Calculated properties

## P4/nmm SrHCl(001) covered by P213 CoSi(100)
r2SCAN+rVV10 results
remark: this method failed a lab check: work of separation
work of separation: 0.38 J/m²